Simulation summary

the reaction Ru(chd)(CO)3* + O* → Ru(CO)3* + cyclo[CH(O)CH2CH2CHCHCH]* on Ru(10-11), chd: 1,3-cyclohexadiene by harmonic transition-state theory on r2SCAN+rVV10//rev-vdW-DF2 (remark: the same calculation in rev-vdW-DF2 missed its lab check on barriers; only an estimate, as no saddle converged) => 200 °C forward rate constant per site at unit coverages, log10(k/s⁻¹) -11.7, 300 °C forward rate constant per site at unit coverages, log10(k/s⁻¹) -7.3, 400 °C forward rate constant per site at unit coverages, log10(k/s⁻¹) -4.3
the reaction P(CH3)3* → P(CH3)2* + CH3* on Al/Cu-terminated η2-CuAl(001) (axes b < c < a) by harmonic transition-state theory on rev-vdW-DF2 (remark: this method missed its lab check on barriers) => log10 of the rate constant of the forward reaction in s⁻¹ at 200 °C -4.1, log10 of the rate constant of the forward reaction in s⁻¹ at 300 °C -1.0, log10 of the rate constant of the forward reaction in s⁻¹ at 400 °C 1.2, log10 of the reverse rate constant in s⁻¹ at 300 °C, per site at unit coverages -7.0, common logarithm of the reaction probability per molecule striking the surface from the gas at 300 °C -6.0
reaction Co(EtCp)2* → Co(EtCp)* + (EtCp)* on Si-terminated CoSi2(111) precovered with 4.7 I per nm², 1.49 nm² cell by harmonic transition-state theory on r2SCAN+rVV10//rev-vdW-DF2 (remark: the same calculation in rev-vdW-DF2 missed its lab check on clean surfaces' barriers; includes a transfer of charge that depends on the cell, and is probably overstated; DFT didn't follow the whole path; may be too fast, as any rise to the separated fragments isn't counted) => log10 of the rate constant of the forward reaction in s⁻¹ at 200 °C -7.7, log10 of the rate constant of the forward reaction in s⁻¹ at 300 °C -3.9, log10 of the rate constant of the forward reaction in s⁻¹ at 400 °C -1.3
the reaction Mo(N(CH3)2)4(NH)* + H* → Mo(N(CH3)2)3(NH)* + HN(CH3)2* on Mo/N-terminated β-Mo2N(001) by harmonic transition-state theory on RPBE//rev-vdW-DF2 => 200 °C forward rate constant per site at unit coverages, log10(k/s⁻¹) 1.3, 300 °C forward rate constant per site at unit coverages, log10(k/s⁻¹) 3.5, 400 °C forward rate constant per site at unit coverages, log10(k/s⁻¹) 5.0, log10 of the reverse rate constant in s⁻¹ at 300 °C, per site at unit coverages -9.4
dissociation step *NH₂NH → *NH₂ + *NH on the (111) facet of Pt by harmonic transition-state theory on optB88-vdW//rev-vdW-DF2 (remark: the same calculation in rev-vdW-DF2 missed its lab check on barriers) => log10 of the rate constant of the forward reaction in s⁻¹ at 200 °C 5.6, log10 of the rate constant of the forward reaction in s⁻¹ at 300 °C 7.2, log10 of the rate constant of the forward reaction in s⁻¹ at 400 °C 8.3, log10 of the reverse rate constant in s⁻¹ at 300 °C, per site at unit coverages -0.2
bond scission of adsorbed CH₂NH₂ that gives CH₂* and NH₂* on the Al-terminated (100) surface of NiAl by harmonic transition-state theory on rev-vdW-DF2 (remark: this method missed its lab check on barriers) => log10 of the rate constant of the forward reaction in s⁻¹ at 200 °C 1.4, log10 of the rate constant of the forward reaction in s⁻¹ at 300 °C 3.7, log10 of the rate constant of the forward reaction in s⁻¹ at 400 °C 5.3, log10 of the reverse rate constant in s⁻¹ at 300 °C, per site at unit coverages -7.7
decomposition of *IrCl(CO)₃ to *IrCl(CO)₂ and *CO on C₂H₅-modified Ir(111) (C₂H₅ coverage 3.9 nm⁻²), 1.03 nm² cell by harmonic transition-state theory on r2SCAN+rVV10//rev-vdW-DF2 (remark: the same calculation in rev-vdW-DF2 missed its lab check on clean surfaces' barriers; the layer rearranges into a higher form than its reference, and a lower one may exist; an adsorbed state may be short-lived; it may split as it lands; may be too fast, as any rise to the separated fragments isn't counted) => log10 of the rate constant of the forward reaction in s⁻¹ at 200 °C 10.0, log10 of the rate constant of the forward reaction in s⁻¹ at 300 °C 10.4, log10 of the rate constant of the forward reaction in s⁻¹ at 400 °C 10.7
reaction Ni(iPr-amd)* → Ni* + iPr-amd* on Al-terminated Ni2Al3(10-11), iPr-amd: N,N'-diisopropylacetamidinate by harmonic transition-state theory on r2SCAN+rVV10//rev-vdW-DF2 (remark: the same calculation in rev-vdW-DF2 missed its lab check on barriers) => log10 of the rate constant of the forward reaction in s⁻¹ at 200 °C -0.2, log10 of the rate constant of the forward reaction in s⁻¹ at 300 °C 2.1, log10 of the rate constant of the forward reaction in s⁻¹ at 400 °C 3.8, log10 of the reverse rate constant in s⁻¹ at 300 °C, per site at unit coverages 1.9